Calculated properties

With optB88-vdW, we obtain for the (001) V2Pt surface (Fmmm, #69) (11.7 Å thick film) (remark: doubtful: it includes the strain energy of another functional's geometry) a γ_surf of 3.47 J/m2.